{"compound": "α-cristobalite SiO2(101) with 4.9 single silanols per nm²", "system": "reaction O-Si(OEt)3* + N2H4 → O-Si(OEt)2(NHNH2)* + EtOH (co-reactant's ligand exchange; following O-H* + Si(OEt)4 → O-Si(OEt)3* + EtOH; the grafted Si is bonded to one O of the surface), 1.63 nm² cell", "method": "transition-state theory on HSE06-D3(BJ)//r²SCAN+rVV10 with a ωB97M-V cluster correction", "remark": "r2SCAN+rVV10 missed its lab check on barriers; a higher saddle may lie on the way", "log10 of the rate constant of crossing the barrier in s⁻¹ (from the adsorbed state, 300 °C)": -1.0, "log10 of the rate constant of crossing the barrier in s⁻¹ (from the adsorbed state, 400 °C)": 0.8}
{"compound": "Si0.5Ge0.5(100) with each Si–Ge dimer capped by OH at Si and H at Ge, alternating sides along the row", "system": "etch step (*Ge)2(*GeH)Si(OH) + HF(g) + H2O(g) → (*Ge)(*GeH)SiF(OH) + *GeH + H2O(g) (HF breaking the Si-Ge back bond, with H2O as the proton's relay), Si site, starting coordination 1 O (1.66 Å) + 3 Ge (2.39, 2.39, 2.46 Å), rupture of the 2.39 Å bond, lateral cell area 1.22 nm²", "method": "transition-state theory on rev-vdW-DF2//r²SCAN+rVV10", "remark": "r2SCAN+rVV10 missed its lab check on barriers; a lower path may exist; one random arrangement of the alloy", "log10 of the rate constant of crossing the barrier in s⁻¹ (from the adsorbed state, 25 °C)": -11.0, "log10 of the rate constant of crossing the barrier in s⁻¹ (from the adsorbed state, 250 °C)": -1.0, "log10 of the rate constant of crossing the barrier in s⁻¹ (from the adsorbed state, 600 °C)": 4.3}
{"compound": "clean β-Ga2O3(010)", "system": "ligand transfer O* + BF3 → O-BF2* + F*, which hands F to a top Ga atom (originally bonded to 3 O), 1.37 nm² supercell", "method": "transition-state theory on rev-vdW-DF2//r²SCAN+rVV10", "remark": "not checked against measurements; the surface is metastable, as it has a lower form", "log10 of the rate constant of crossing the barrier in s⁻¹ (from the adsorbed state, 150 °C)": 11.1, "log10 of the rate constant of crossing the barrier in s⁻¹ (from the adsorbed state, 250 °C)": 11.5, "log10 of the rate constant of crossing the barrier in s⁻¹ (from the adsorbed state, 350 °C)": 11.8}
{"compound": "hydroxylated hexagonal La2O3(0001) surface with 10.0 OH/nm²", "system": "reaction O-H* + O-Ta(NMe2)4* → (O)2Ta(NMe2)3* + HNMe2 (later ligand exchange; following O-H* + Ta(NMe2)5 → O-Ta(NMe2)4* + HNMe2; the grafted Ta is bonded to one O of the surface), 1.20 nm² supercell", "method": "transition-state theory on RPBE//r²SCAN+rVV10", "remark": "r2SCAN+rVV10 missed its lab check on barriers", "log10 of the rate constant of crossing the barrier in s⁻¹ (100 °C)": 5.2, "log10 of the rate constant of crossing the barrier in s⁻¹ (200 °C)": 6.8, "log10 of the rate constant of crossing the barrier in s⁻¹ (300 °C)": 7.8, "log10 of the rate constant of crossing the barrier in s⁻¹ (400 °C)": 8.5}
{"compound": "Cu(111) clean surface", "system": "reaction SiH3(NiPr2) → SiH3* + NiPr2* (dissociative adsorption), 0.88 nm² supercell", "method": "transition-state theory on r²SCAN+rVV10", "remark": "this method missed its lab check on barriers", "log10 of the rate constant of crossing the barrier in s⁻¹ (from the adsorbed state, 100 °C)": -3.4, "log10 of the rate constant of crossing the barrier in s⁻¹ (from the adsorbed state, 200 °C)": 0.1, "log10 of the rate constant of crossing the barrier in s⁻¹ (from the adsorbed state, 300 °C)": 2.4, "log10 of the rate constant of crossing the barrier in s⁻¹ (from the adsorbed state, 400 °C)": 4.0}
{"compound": "H-terminated Ge(001)-(2×1) except at the reaction site", "system": "reaction BCl2* + H* → BCl* + HCl(g) (elimination from an adsorbed fragment; the group's Cl leaves with the other site's H, and its B atom bonds to that site) at the two atoms of one dimer (Ge-BCl2 and Ge-H), 2.56 nm² supercell", "method": "transition-state theory on RPBE//r²SCAN+rVV10", "remark": "not checked against measurements", "log10 of the rate constant of crossing the barrier in s⁻¹ (300 °C)": -6.5, "log10 of the rate constant of crossing the barrier in s⁻¹ (400 °C)": -3.5, "log10 of the rate constant of crossing the barrier in s⁻¹ (500 °C)": -1.3}
{"compound": "(100) surface of β-ZrF4 with one ZrF4 unit added", "system": "ligand transfer F* + AlCl3 → Cl* + AlFCl2, which hands Cl to the added Zr atom (originally bonded to 6 F), 1.54 nm² supercell", "method": "transition-state theory on ωB97M-V//r²SCAN+rVV10", "remark": "r2SCAN+rVV10 missed its lab check on barriers; a lower path may exist; the products lie above the transition state", "log10 of the rate constant of crossing the barrier in s⁻¹ (from the adsorbed state, 150 °C)": 1.4, "log10 of the rate constant of crossing the barrier in s⁻¹ (from the adsorbed state, 250 °C)": 3.3, "log10 of the rate constant of crossing the barrier in s⁻¹ (from the adsorbed state, 350 °C)": 4.6}
{"compound": "NH2/NH-terminated β-Si3N4(0001) (6.0 and 6.0 nm⁻², respectively)", "system": "reaction N-H* + N-Ta(NH2)4* → (N)2Ta(NH2)3* + NH3 (condensation; following N-H* + TaCl5 → N-TaCl4* + HCl and then N-TaCl4* + NH3 → N-TaCl3(NH2)* + HCl and then N-TaCl3(NH2)* + NH3 → N-TaCl2(NH2)2* + HCl and then N-TaCl2(NH2)2* + NH3 → N-TaCl(NH2)3* + HCl and then N-TaCl(NH2)3* + NH3 → N-Ta(NH2)4* + HCl; the grafted Ta is bonded to one NH of the surface), cell area 1.50 nm²", "method": "transition-state theory on RPBE//r²SCAN+rVV10", "remark": "not checked against measurements; may be largely strain", "log10 of the rate constant of crossing the barrier in s⁻¹ (100 °C)": -8.9, "log10 of the rate constant of crossing the barrier in s⁻¹ (200 °C)": -4.7, "log10 of the rate constant of crossing the barrier in s⁻¹ (300 °C)": -2.0, "log10 of the rate constant of crossing the barrier in s⁻¹ (400 °C)": -0.1}
{"compound": "α-Al2O3(0001) hydroxylated to 15.3 bridging OH/nm²", "system": "reaction O-H* + O-La(OH)2* → (O)2La(OH)* + H2O (condensation; following O-H* + LaCp3 → O-La(C5H5)2* + CpH and then O-La(C5H5)2* + H2O → O-La(C5H5)(OH)* + CpH and then O-La(C5H5)(OH)* + H2O → O-La(OH)2* + CpH; the grafted La is bonded to one O and two OH of the surface), cell area 1.37 nm²", "method": "transition-state theory on rev-vdW-DF2//r²SCAN+rVV10", "remark": "not checked against measurements; the products lie above the transition state", "log10 of the rate constant of crossing the barrier in s⁻¹ (100 °C)": 5.5, "log10 of the rate constant of crossing the barrier in s⁻¹ (200 °C)": 7.0, "log10 of the rate constant of crossing the barrier in s⁻¹ (300 °C)": 7.9, "log10 of the rate constant of crossing the barrier in s⁻¹ (400 °C)": 8.6}
{"compound": "hydrogen-passivated Si(100)-2×1 surface with one H bonded to each dimer Si atom", "system": "reaction Si-H* + InCp → Si-In* + CpH (ligand exchange on a hydrogen-ended surface), cell area 1.18 nm²", "method": "transition-state theory on HSE06-D3(BJ)//r²SCAN+rVV10", "remark": "not checked against measurements", "log10 of the rate constant of crossing the barrier in s⁻¹ (from the adsorbed state, 300 °C)": 4.0, "log10 of the rate constant of crossing the barrier in s⁻¹ (from the adsorbed state, 400 °C)": 5.3}
{"compound": "otherwise clean GaSb(110) surface", "system": "reaction C(CH3)3* → H* + CH2C(CH3)2(g) (β-hydride elimination; the group's β H atom goes to a surface Sb atom that is bonded to its site) at two bonded surface atoms (Ga-C(CH3)3 and bare Sb), 1.58 nm² supercell", "method": "transition-state theory on rev-vdW-DF2//r²SCAN+rVV10", "remark": "not checked against measurements; a lower path may exist; this method's largest rise lies between other states", "log10 of the rate constant of crossing the barrier in s⁻¹ (from the start of the path, 400 °C)": 0.4, "log10 of the rate constant of crossing the barrier in s⁻¹ (from the start of the path, 550 °C)": 2.8, "log10 of the rate constant of crossing the barrier in s⁻¹ (from the start of the path, 700 °C)": 4.4}
{"compound": "bare wurtzite ZnO(10-10)", "system": "reaction SiH3* → SiH2* + H* (further dissociation; following SiH3(NiPr2) → SiH3* + NiPr2*; the grafted Si is bonded to one O of the surface), 1.34 nm² cell", "method": "transition-state theory on r²SCAN+rVV10", "remark": "not checked against measurements", "log10 of the rate constant of crossing the barrier in s⁻¹ (100 °C)": 8.0, "log10 of the rate constant of crossing the barrier in s⁻¹ (200 °C)": 8.8, "log10 of the rate constant of crossing the barrier in s⁻¹ (300 °C)": 9.4, "log10 of the rate constant of crossing the barrier in s⁻¹ (400 °C)": 9.7}
{"compound": "otherwise clean AlAs(110)", "system": "reaction Ga(C2H5)2* → GaC2H5* + H* + C2H4(g) (β-hydride elimination; the group's β H atom goes to a surface Al atom that is three or more bonds from its site) at two bonded surface atoms (Al-H and As-Ga(C2H5)2), 1.36 nm² cell", "method": "transition-state theory on HSE06-D3(BJ)//r²SCAN+rVV10", "remark": "not checked against measurements; the products lie above the transition state", "log10 of the rate constant of crossing the barrier in s⁻¹ (400 °C)": 2.9, "log10 of the rate constant of crossing the barrier in s⁻¹ (550 °C)": 4.7, "log10 of the rate constant of crossing the barrier in s⁻¹ (700 °C)": 5.9}
{"compound": "(2×2) N-adatom reconstruction of InN(0001) (otherwise H-covered)", "system": "reaction C2H5* + H* → C2H6(g) (recombinative desorption) at an adatom and the nearest rest atom (N-C2H5 and In-H), 1.30 nm² supercell", "method": "transition-state theory on rev-vdW-DF2//r²SCAN+rVV10", "remark": "r2SCAN+rVV10 missed its lab check on barriers", "log10 of the rate constant of crossing the barrier in s⁻¹ (400 °C)": -12.5, "log10 of the rate constant of crossing the barrier in s⁻¹ (550 °C)": -7.6, "log10 of the rate constant of crossing the barrier in s⁻¹ (700 °C)": -4.2}
{"compound": "otherwise clean GaAs(110) surface", "system": "reaction H* + H* → H2(g) (recombinative desorption) at two bonded surface atoms (Ga-H and P-H), 1.35 nm² supercell", "method": "transition-state theory on rev-vdW-DF2//r²SCAN+rVV10", "remark": "r2SCAN+rVV10 missed its lab check on barriers; a higher saddle may lie on the way", "log10 of the rate constant of crossing the barrier in s⁻¹ (400 °C)": 1.7, "log10 of the rate constant of crossing the barrier in s⁻¹ (550 °C)": 3.8, "log10 of the rate constant of crossing the barrier in s⁻¹ (700 °C)": 5.3}
{"compound": "hydroxylated rutile SnO2(110) with 4.7 terminal and 4.7 bridging OH groups per nm²", "system": "reaction O-H* + O-SnCl3* → (O)2SnCl2* + HCl (later ligand exchange; following O-H* + SnCl4 → O-SnCl3* + HCl; the grafted Sn is bonded to one O and one OH of the surface), 1.29 nm² supercell", "method": "transition-state theory on r²SCAN+rVV10", "remark": "this method missed its lab check on barriers; sensitive to the slab's thickness; the products lie above the transition state", "log10 of the rate constant of crossing the barrier in s⁻¹ (100 °C)": 0.7, "log10 of the rate constant of crossing the barrier in s⁻¹ (200 °C)": 3.2, "log10 of the rate constant of crossing the barrier in s⁻¹ (300 °C)": 4.8, "log10 of the rate constant of crossing the barrier in s⁻¹ (400 °C)": 6.0}